the gas-phase dissociation Ta(NtBu)(NH2)2⁻ → Ta(NtBu)(NH2) + NH2⁻ was studied in ωB97M-V//ωB97X-D3(BJ) (remark: not checked against measurements), where its D(0 K) equals 4.39 eV.
Within r2SCAN, an In atom (bonded to 5 O at 2.03 to 2.27 Å) in amorphous In-Ga mixed oxide with a molar In-to-Ga ratio of 1:1 (defect-free, quenched sample 2) (remark: such values missed their lab check, which had only other elements; a learned potential made the glass; the sign means little, as η is near 1) is found to have a ¹¹⁵In nuclear quadrupole coupling constant (C_Q) of 208 MHz and a ηQ of 0.99.
the reaction Rh(hfac)(CO)2(g) + 15/2 H2O2(g) → Rh(s) + 2 CF2O(g) + 5 CO2(g) + 7 H2O(g) + 2 HF(g) (hfac: hexafluoroacetylacetonate) was studied in ωB97M-V with measured sublimation enthalpies (remark: this method missed its lab check), where its ΔHr at 298 K equals -26.12 eV.
Within r2SCAN-D4//PBE0-D3(BJ), the gas-phase reaction [ZnCl(SH)]2 → 2 ZnCl(SH) (remark: not checked against measurements) is found to have a reaction enthalpy for dissociation at 298 K of 102.3 kJ/mol.